When Pb7S5Se2 (space group R-3m) is calculated with HSE06, the calculated band-gap energy is 0.85 eV.
We ran rSCAN on ZrGe2 (space group P4/nmm) and found that its ΔEf is -0.39 eV per atom.
When triclinic tetrathiafulvalene (C6H4S4) (pressurized to 1 GPa) is calculated with r²SCAN+rVV10, the calculated band-gap energy is 1.71 eV.
When TaPd6Zn (space group P4/mmm) (at 12 GPa) is calculated with PET-OMat-S (machine-learned potential), the cell volume per atom is 14.4 A^3/atom.
When MgV2O4 (space group I4_1/amd) is calculated with N12, the net spin moment is 0.00 Bohr magnetons per atom.
When ZrCdMg2 (space group P4/mmm) is calculated with BEEF-vdW (remark: doubtful: differences from other cells or methods may come from unequal k-meshes, smearings or other settings), the bulk modulus B0 is 62 GPa.
When SrSbS4 (space group P-1) (+1.5% biaxial strain in the (001) plane) is calculated with LDA, the CBM effective mass is 0.51 m0.
When Li9Mg2CoO3 (space group P-3m1) is calculated with TM, the net spin moment is 0.09 Bohr magnetons per atom.